Computed values

* Ga₆Zn₆Fe [No. 12]: r2SCAN ⟨d⟩ from the Fe site to its 12 NNs 2.641 Å
* CuFeCo₁₀ [No. 8]: PBEsol ⟨d⟩ from the Fe site to its 12 NNs 2.462 Å
* NiFe₅Co₄ [No. 10]: PBEsol ⟨d⟩ from the Fe site to its 12 NNs 2.524 Å
* CuAu₃Fe [No. 15]: PBEsol ⟨d⟩ from the Fe site to its 12 NNs 2.771 Å
* Fe₄Pd [No. 12]: r2SCAN ⟨d⟩ from the Fe site to its 12 NNs 2.649 Å
* Ni₆FeCo₂ [No. 12]: r2SCAN ⟨d⟩ from the Fe site to its 12 NNs 2.480 Å
* CoPt3Fe4 [C2/m]: r2SCAN ⟨d⟩ from the Fe site to its 12 NNs 2.670 Å
* FePdCo₄ [No. 8]: PBEsol ⟨d⟩ from the Fe site to its 12 NNs 2.509 Å